Relaxed structures from a DFT study of interstitial H near the interface of pseudomorphic Al0.5Ga0.5N on GaN(0001)

They can include metastable forms and reference structures, such as a clean host or a free molecule. Learned potentials proposed many of the starting structures, and made any amorphous part.

A periodic cell (Al40Ga120HN160, net moment 1 μB), relaxed in HSE06:
321
Lattice="12.7344 0 0 0 11.0283 0 0 0 25.6158" pbc="T T T"
N 0.001 1.841 0.719
N 3.183 1.839 0.674
N 6.37 1.84 0.721
N 9.549 1.838 0.676
N 1.59 4.594 0.674
N 4.778 4.596 0.719
N 7.957 4.595 0.676
N 11.144 4.596 0.719
N 3.187 7.354 0.718
N 6.367 7.353 0.674
N 9.552 7.355 0.719
N 12.732 7.352 0.674
N 1.594 10.113 0.718
N 4.775 10.11 0.674
N 7.961 10.111 0.721
N 11.14 10.11 0.674
Ga 1.597 0.925 1.338
Ga 4.771 0.917 1.329
Ga 7.964 0.923 1.343
Ga 11.138 0.917 1.329
Ga 0.005 3.68 1.342
Ga 3.179 3.675 1.328
Ga 6.373 3.68 1.342
Ga 9.546 3.674 1.329
Ga 1.587 6.431 1.325
Ga 4.783 6.436 1.338
Ga 7.954 6.431 1.328
Ga 11.146 6.436 1.338
Ga 3.189 9.195 1.338
Ga 6.363 9.188 1.329
Ga 9.556 9.194 1.342
Ga 12.729 9.189 1.325
N 1.594 0.927 3.292
N 4.773 0.919 3.29
N 7.961 0.92 3.299
N 11.141 0.919 3.29
N 0.002 3.68 3.298
N 3.182 3.678 3.29
N 6.37 3.677 3.298
N 9.549 3.675 3.29
N 1.59 6.433 3.284
N 4.782 6.433 3.292
N 7.957 6.432 3.289
N 11.14 6.433 3.292
N 3.186 9.193 3.293
N 6.365 9.19 3.29
N 9.553 9.192 3.298
N 12.732 9.191 3.284
Ga -0.001 1.84 3.925
Ga 3.185 1.841 3.928
Ga 6.367 1.838 3.926
Ga 9.552 1.839 3.929
Ga 1.593 4.598 3.929
Ga 4.776 4.595 3.925
Ga 7.96 4.596 3.929
Ga 11.141 4.595 3.925
Ga 3.187 7.351 3.913
Ga 6.369 7.353 3.928
Ga 9.55 7.352 3.925
Ga 12.732 7.352 3.917
Ga 1.591 10.114 3.913
Ga 4.776 10.11 3.929
Ga 7.958 10.109 3.926
Ga 11.145 10.11 3.929
N 3.186 1.843 5.887
N 6.367 1.837 5.886
N 9.551 1.837 5.888
N 12.732 1.843 5.886
N 1.592 4.599 5.889
N 4.778 4.593 5.885
N 7.959 4.595 5.888
N 11.139 4.593 5.885
N 3.202 7.342 5.866
N 12.716 7.343 5.868
N 6.371 7.353 5.887
N 9.547 7.353 5.885
N 1.591 10.132 5.866
N 4.774 10.109 5.888
N 7.959 10.109 5.886
N 11.145 10.109 5.888
Ga 1.591 0.928 6.517
Ga 4.775 0.919 6.52
Ga 7.959 0.918 6.521
Ga 11.144 0.92 6.52
Ga -0.001 3.68 6.52
Ga 3.185 3.68 6.521
Ga 6.368 3.674 6.52
Ga 9.55 3.675 6.52
Ga 1.592 6.442 6.514
Ga 4.782 6.43 6.517
Ga 7.959 6.434 6.52
Ga 11.136 6.43 6.517
Ga 0.007 9.188 6.514
Ga 3.177 9.187 6.514
Ga 6.367 9.191 6.52
Ga 9.551 9.191 6.52
H 1.594 8.273 7.425
N 1.591 0.92 8.48
N 4.779 0.922 8.479
N 7.959 0.92 8.482
N 11.139 0.922 8.479
N 3.186 3.673 8.479
N 6.367 3.678 8.481
N 9.55 3.678 8.479
N 12.732 3.673 8.482
N 1.592 6.415 8.497
N 4.776 6.433 8.48
N 7.959 6.435 8.479
N 11.141 6.433 8.48
N 3.2 9.2 8.499
N 6.37 9.191 8.479
N 9.547 9.191 8.481
N 12.718 9.2 8.496
Ga 3.187 1.837 9.113
Ga 6.368 1.841 9.115
Ga 9.55 1.842 9.113
Ga 12.731 1.836 9.115
Ga 1.593 4.579 9.12
Ga 4.774 4.595 9.115
Ga 7.96 4.598 9.112
Ga 11.141 4.595 9.115
Ga 3.188 7.349 9.123
Ga 6.369 7.354 9.112
Ga 9.549 7.353 9.115
Ga 12.73 7.35 9.12
Ga 1.591 10.115 9.123
Ga 4.791 10.119 9.12
Ga 7.958 10.11 9.115
Ga 11.129 10.119 9.12
N 3.186 1.839 11.071
N 6.365 1.838 11.076
N 9.552 1.841 11.07
N 12.731 1.836 11.076
N 1.594 4.592 11.076
N 4.773 4.594 11.076
N 7.961 4.598 11.07
N 11.14 4.594 11.076
N 0.001 7.353 11.075
N 3.182 7.351 11.081
N 6.369 7.354 11.07
N 9.548 7.352 11.076
N 1.589 10.109 11.081
N 4.781 10.113 11.076
N 7.956 10.109 11.076
N 11.141 10.113 11.076
Ga 1.593 0.922 11.705
Ga 4.774 0.92 11.716
Ga 7.96 0.921 11.703
Ga 11.139 0.92 11.716
Ga 0 3.676 11.705
Ga 3.183 3.674 11.716
Ga 6.369 3.679 11.703
Ga 9.548 3.676 11.713
Ga 1.589 6.43 11.714
Ga 4.778 6.434 11.704
Ga 7.956 6.433 11.713
Ga 11.143 6.434 11.704
Ga 3.187 9.193 11.704
Ga 6.367 9.189 11.716
Ga 9.55 9.191 11.705
Ga 12.73 9.19 11.714
N 1.622 0.938 13.659
N 4.745 0.903 13.683
N 7.99 0.938 13.658
N 11.112 0.903 13.683
N 0.03 3.694 13.659
N 3.154 3.659 13.683
N 6.398 3.695 13.657
N 9.52 3.66 13.681
N 1.562 6.416 13.682
N 7.929 6.417 13.681
N 4.806 6.451 13.659
N 11.172 6.451 13.659
N 3.215 9.209 13.658
N 6.338 9.173 13.683
N 9.581 9.208 13.659
N 12.704 9.174 13.682
Ga 0.002 1.84 14.277
Al 3.183 1.838 14.264
Ga 6.37 1.841 14.276
Al 9.549 1.839 14.263
Al 1.591 4.595 14.262
Ga 4.778 4.597 14.276
Al 7.958 4.595 14.262
Ga 11.144 4.597 14.276
Al -0.001 7.352 14.262
Ga 3.186 7.354 14.276
Al 6.366 7.352 14.263
Ga 9.553 7.354 14.277
Ga 1.594 10.111 14.276
Al 4.775 10.109 14.263
Ga 7.962 10.112 14.277
Al 11.141 10.109 14.263
N 3.151 1.82 16.16
N 9.518 1.82 16.159
N 0.029 1.856 16.235
N 6.396 1.856 16.234
N 1.56 4.577 16.159
N 4.804 4.613 16.234
N 7.927 4.577 16.158
N 11.171 4.613 16.234
N 6.335 7.334 16.159
N 12.702 7.334 16.158
N 3.213 7.37 16.234
N 9.58 7.37 16.234
N 1.621 10.127 16.234
N 4.743 10.091 16.159
N 7.988 10.127 16.235
N 11.11 10.091 16.159
Al 1.597 0.923 16.798
Ga 4.767 0.915 16.802
Al 7.964 0.923 16.798
Ga 11.133 0.915 16.802
Al 0.005 3.68 16.798
Ga 3.175 3.672 16.802
Al 6.373 3.68 16.798
Ga 9.542 3.672 16.802
Ga 1.583 6.429 16.802
Al 4.781 6.437 16.798
Ga 7.95 6.429 16.802
Al 11.148 6.437 16.798
Al 3.189 9.194 16.797
Ga 6.358 9.186 16.802
Al 9.556 9.194 16.798
Ga 12.725 9.186 16.802
N 1.626 0.94 18.692
N 7.993 0.94 18.692
N 0.034 3.697 18.692
N 6.402 3.697 18.692
N 4.81 6.454 18.692
N 11.177 6.454 18.692
N 3.218 9.211 18.692
N 9.585 9.211 18.692
N 4.744 0.902 18.761
N 11.111 0.902 18.761
N 3.152 3.659 18.761
N 9.519 3.659 18.761
N 1.56 6.416 18.761
N 7.928 6.416 18.761
N 6.336 9.173 18.761
N 12.703 9.173 18.761
Ga 0.009 1.844 19.33
Al 3.178 1.836 19.329
Ga 6.376 1.844 19.33
Al 9.545 1.836 19.329
Al 1.587 4.593 19.329
Ga 4.784 4.601 19.33
Al 7.954 4.593 19.329
Ga 11.151 4.601 19.33
Al 6.362 7.35 19.329
Al 12.729 7.35 19.329
Ga 3.192 7.358 19.33
Ga 9.559 7.358 19.33
Ga 1.6 10.115 19.33
Al 4.77 10.107 19.329
Ga 7.968 10.115 19.33
Al 11.137 10.107 19.329
N 3.149 1.819 21.221
N 9.516 1.819 21.221
N 1.557 4.576 21.221
N 7.925 4.576 21.221
N 6.333 7.333 21.221
N 12.7 7.333 21.221
N 4.741 10.09 21.221
N 11.108 10.09 21.221
N 0.031 1.857 21.291
N 6.398 1.857 21.291
N 4.806 4.614 21.291
N 11.173 4.614 21.291
N 3.215 7.371 21.291
N 9.582 7.371 21.291
N 1.623 10.128 21.291
N 7.99 10.128 21.291
Al 1.597 0.923 21.86
Ga 4.766 0.914 21.859
Al 7.965 0.923 21.861
Ga 11.133 0.914 21.859
Al 0.006 3.68 21.86
Ga 3.174 3.671 21.858
Al 6.373 3.68 21.86
Ga 9.541 3.671 21.859
Ga 1.582 6.428 21.858
Al 4.781 6.437 21.86
Ga 7.949 6.428 21.859
Al 11.148 6.437 21.86
Al 3.189 9.194 21.86
Ga 6.358 9.186 21.859
Al 9.556 9.194 21.86
Ga 12.725 9.186 21.858
N 1.627 0.941 23.755
N 4.742 0.901 23.817
N 7.995 0.94 23.756
N 11.109 0.901 23.817
N 0.035 3.698 23.754
N 3.15 3.658 23.816
N 6.403 3.697 23.755
N 9.517 3.657 23.817
N 1.558 6.415 23.817
N 7.926 6.414 23.817
N 4.811 6.455 23.755
N 11.178 6.455 23.755
N 3.22 9.212 23.755
N 6.334 9.172 23.817
N 9.586 9.212 23.755
N 12.701 9.172 23.817
Ga 0.005 1.843 24.383
Al 3.181 1.837 24.392
Ga 6.373 1.842 24.384
Al 9.547 1.837 24.393
Al 1.589 4.594 24.391
Ga 4.782 4.599 24.383
Al 7.956 4.594 24.392
Ga 11.148 4.599 24.383
Ga 3.19 7.356 24.382
Al 6.365 7.351 24.392
Ga 9.556 7.357 24.383
Al 12.731 7.351 24.391
Ga 1.598 10.114 24.382
Al 4.773 10.109 24.392
Ga 7.965 10.114 24.384
Al 11.139 10.109 24.392

A periodic cell (Al40Ga120HN160, charge -1), relaxed in HSE06:
321
Lattice="12.7344 0 0 0 11.0283 0 0 0 25.6158" pbc="T T T"
N 3.187 1.842 0.671
N 6.37 1.837 0.723
N 9.549 1.835 0.678
N 12.732 1.844 0.716
N 1.59 4.593 0.668
N 4.779 4.593 0.714
N 7.957 4.594 0.676
N 11.144 4.593 0.715
N 3.189 7.354 0.71
N 6.37 7.355 0.67
N 9.55 7.357 0.715
N 12.73 7.351 0.665
N 1.594 10.116 0.711
N 4.777 10.111 0.671
N 7.961 10.11 0.724
N 11.138 10.111 0.671
Ga 1.597 0.931 1.337
Ga 4.769 0.915 1.341
Ga 11.14 0.915 1.341
Ga 3.177 3.678 1.338
Ga 6.372 3.677 1.35
Ga 9.546 3.672 1.336
Ga 1.587 6.431 1.324
Ga 4.786 6.434 1.335
Ga 7.954 6.431 1.334
Ga 11.143 6.434 1.335
Ga 3.19 9.196 1.339
Ga 6.36 9.189 1.341
Ga 12.729 9.19 1.325
Ga 7.965 0.921 1.353
Ga 0.007 3.683 1.351
Ga 9.559 9.195 1.354
N 1.594 0.944 3.276
N 4.769 0.915 3.298
N 7.961 0.916 3.304
N 11.145 0.915 3.297
N 0.005 3.688 3.302
N 3.179 3.686 3.293
N 6.37 3.671 3.301
N 9.548 3.669 3.293
N 1.59 6.436 3.269
N 4.794 6.426 3.274
N 7.957 6.429 3.29
N 11.128 6.426 3.275
N -0.001 9.191 3.271
N 3.184 9.193 3.279
N 6.361 9.191 3.298
N 9.557 9.193 3.306
Ga 0.002 1.847 3.935
Ga 3.182 1.848 3.938
Ga 6.364 1.831 3.937
Ga 9.555 1.832 3.941
Ga 4.777 4.596 3.931
Ga 7.96 4.592 3.936
Ga 11.14 4.596 3.931
Ga 3.195 7.346 3.903
Ga 12.723 7.348 3.907
Ga 6.368 7.352 3.935
Ga 9.55 7.351 3.931
Ga 1.591 10.128 3.905
Ga 7.958 10.104 3.94
Ga 1.593 4.618 3.958
Ga 4.76 10.102 3.959
Ga 11.16 10.102 3.959
N 3.255 7.313 5.82
N 12.664 7.314 5.822
N 1.591 10.197 5.821
N 6.365 1.825 5.894
N 9.553 1.825 5.896
N 3.191 1.866 5.893
N 12.728 1.865 5.891
N 1.592 4.642 5.91
N 4.79 4.585 5.888
N 7.959 4.588 5.893
N 11.128 4.585 5.888
N 6.382 7.351 5.89
N 9.536 7.351 5.888
N 4.742 10.091 5.911
N 7.959 10.101 5.896
N 11.176 10.092 5.91
Ga 1.591 0.947 6.509
Ga 4.761 0.903 6.525
Ga 7.959 0.909 6.526
Ga 11.158 0.903 6.525
Ga 0.009 3.704 6.525
Ga 3.175 3.704 6.525
Ga 6.367 3.663 6.524
Ga 9.551 3.664 6.524
Ga 4.792 6.425 6.51
Ga 7.959 6.432 6.525
Ga 11.126 6.426 6.51
Ga 6.347 9.191 6.524
Ga 9.57 9.191 6.524
Ga 1.592 6.559 6.558
Ga 0.106 9.133 6.558
Ga 3.076 9.131 6.558
H 1.594 8.275 7.211
N 1.591 0.916 8.482
N 4.784 0.925 8.488
N 7.959 0.921 8.491
N 11.134 0.925 8.488
N 3.188 3.668 8.489
N 6.368 3.68 8.488
N 9.549 3.68 8.486
N 12.73 3.668 8.492
N 1.592 6.385 8.542
N 4.773 6.435 8.482
N 7.959 6.435 8.486
N 11.144 6.435 8.482
N 3.226 9.216 8.546
N 6.374 9.191 8.488
N 9.543 9.191 8.49
N 12.692 9.216 8.542
Ga 3.186 1.831 9.11
Ga 6.367 1.843 9.116
Ga 9.551 1.844 9.114
Ga 12.732 1.83 9.113
Ga 1.593 4.572 9.131
Ga 4.77 4.598 9.114
Ga 7.96 4.6 9.112
Ga 11.145 4.598 9.114
Ga 0.012 7.36 9.113
Ga 3.171 7.359 9.116
Ga 6.364 7.355 9.111
Ga 9.554 7.354 9.114
Ga 1.591 10.097 9.116
Ga 4.796 10.121 9.131
Ga 7.958 10.107 9.116
Ga 11.124 10.121 9.131
N 3.188 1.837 11.077
N 6.366 1.841 11.083
N 9.551 1.843 11.078
N 12.73 1.834 11.083
N 1.594 4.583 11.096
N 4.773 4.594 11.082
N 7.961 4.599 11.075
N 11.14 4.594 11.082
N 3.183 7.35 11.091
N 0 7.353 11.085
N 6.369 7.354 11.076
N 9.548 7.352 11.082
N 1.589 10.11 11.091
N 4.79 10.117 11.097
N 7.956 10.109 11.084
N 11.133 10.117 11.096
Ga 1.593 0.919 11.703
Ga 4.775 0.922 11.719
Ga 7.96 0.921 11.703
Ga 11.137 0.922 11.719
Ga -0.001 3.673 11.707
Ga 3.184 3.67 11.717
Ga 6.369 3.68 11.701
Ga 9.548 3.678 11.712
Ga 1.589 6.428 11.709
Ga 4.776 6.435 11.703
Ga 7.956 6.434 11.711
Ga 11.145 6.435 11.702
Ga 3.188 9.194 11.698
Ga 6.368 9.189 11.72
Ga 9.549 9.191 11.709
Ga 12.729 9.191 11.709
N 1.623 0.939 13.664
N 4.746 0.905 13.691
N 7.99 0.938 13.663
N 11.111 0.905 13.691
N 0.028 3.693 13.666
N 3.156 3.658 13.69
N 6.399 3.695 13.661
N 9.519 3.66 13.686
N 1.561 6.415 13.687
N 7.929 6.416 13.685
N 4.808 6.451 13.664
N 11.171 6.451 13.663
N 3.215 9.209 13.663
N 6.339 9.172 13.691
N 9.579 9.207 13.667
N 12.703 9.174 13.687
Ga 0.003 1.84 14.277
Al 3.183 1.838 14.265
Ga 6.37 1.842 14.276
Al 9.549 1.839 14.263
Al 1.591 4.595 14.26
Ga 4.779 4.598 14.275
Al 7.958 4.596 14.261
Ga 11.144 4.598 14.275
Al -0.001 7.353 14.259
Ga 3.185 7.355 14.271
Al 6.367 7.351 14.263
Ga 9.553 7.353 14.276
Ga 1.594 10.111 14.271
Al 4.774 10.109 14.261
Ga 7.961 10.112 14.278
Al 11.141 10.109 14.261
N 3.151 1.82 16.163
N 9.518 1.821 16.162
N 0.029 1.855 16.238
N 6.397 1.856 16.237
N 1.56 4.577 16.16
N 4.805 4.613 16.237
N 7.927 4.577 16.16
N 11.171 4.613 16.237
N 6.335 7.334 16.162
N 12.702 7.334 16.159
N 3.213 7.37 16.235
N 9.579 7.369 16.237
N 1.621 10.127 16.235
N 4.744 10.091 16.16
N 7.988 10.128 16.238
N 11.11 10.091 16.161
Al 1.597 0.922 16.796
Ga 4.767 0.914 16.8
Al 7.964 0.924 16.797
Ga 11.133 0.914 16.8
Al 0.005 3.68 16.796
Ga 3.175 3.672 16.8
Al 6.373 3.68 16.797
Ga 9.541 3.672 16.801
Ga 1.583 6.429 16.798
Al 4.78 6.437 16.796
Ga 7.95 6.428 16.801
Al 11.148 6.437 16.796
Al 3.189 9.194 16.794
Ga 6.358 9.186 16.8
Al 9.556 9.194 16.796
Ga 12.726 9.186 16.798
N 1.626 0.94 18.691
N 7.993 0.94 18.692
N 0.034 3.697 18.691
N 6.402 3.697 18.692
N 4.81 6.454 18.691
N 11.177 6.454 18.691
N 3.218 9.211 18.69
N 9.585 9.211 18.691
N 4.745 0.902 18.76
N 11.111 0.902 18.761
N 3.152 3.659 18.76
N 9.519 3.659 18.761
N 1.56 6.416 18.759
N 7.928 6.415 18.761
N 6.336 9.173 18.761
N 12.703 9.173 18.759
Ga 0.009 1.844 19.328
Al 3.178 1.836 19.327
Ga 6.376 1.844 19.33
Al 9.545 1.836 19.329
Al 1.587 4.593 19.326
Ga 4.784 4.601 19.329
Al 7.954 4.593 19.329
Ga 11.151 4.601 19.328
Al 6.362 7.35 19.328
Ga 3.192 7.358 19.327
Ga 9.559 7.358 19.329
Al 12.729 7.35 19.327
Ga 1.601 10.115 19.328
Al 4.77 10.107 19.328
Ga 7.968 10.115 19.329
Al 11.137 10.107 19.328
N 3.149 1.819 21.218
N 9.515 1.819 21.22
N 1.557 4.576 21.217
N 7.924 4.575 21.22
N 6.333 7.333 21.219
N 12.699 7.333 21.218
N 4.741 10.09 21.219
N 11.107 10.09 21.219
N 0.031 1.857 21.288
N 6.399 1.856 21.29
N 4.807 4.614 21.288
N 11.173 4.614 21.288
N 3.215 7.371 21.288
N 9.581 7.371 21.289
N 1.623 10.128 21.288
N 7.99 10.129 21.289
Al 1.598 0.924 21.86
Ga 4.766 0.914 21.859
Al 7.965 0.923 21.863
Ga 11.133 0.914 21.859
Al 0.006 3.68 21.858
Ga 3.174 3.671 21.857
Al 6.373 3.68 21.862
Ga 9.541 3.67 21.861
Ga 1.582 6.428 21.857
Al 4.782 6.437 21.86
Ga 7.949 6.428 21.859
Al 11.148 6.437 21.86
Al 3.19 9.195 21.859
Ga 6.358 9.186 21.859
Al 9.556 9.195 21.86
Ga 12.724 9.186 21.858
N 0.035 3.698 23.749
N 1.628 0.943 23.752
N 4.743 0.901 23.814
N 7.995 0.94 23.756
N 11.108 0.901 23.814
N 3.15 3.658 23.811
N 6.404 3.696 23.754
N 9.516 3.656 23.816
N 1.558 6.414 23.811
N 7.926 6.413 23.814
N 4.813 6.454 23.751
N 11.177 6.454 23.751
N 3.22 9.213 23.75
N 6.335 9.172 23.814
N 9.585 9.213 23.752
N 12.7 9.173 23.812
Ga 0.004 1.844 24.386
Al 3.182 1.839 24.394
Ga 6.373 1.841 24.391
Al 9.547 1.836 24.399
Al 1.589 4.593 24.391
Ga 4.782 4.597 24.385
Al 7.956 4.593 24.396
Ga 11.149 4.598 24.385
Ga 3.19 7.357 24.382
Al 6.365 7.352 24.393
Ga 9.555 7.358 24.385
Al 12.73 7.351 24.39
Ga 1.598 10.115 24.383
Al 4.774 10.109 24.394
Ga 7.965 10.113 24.392
Al 11.138 10.109 24.394
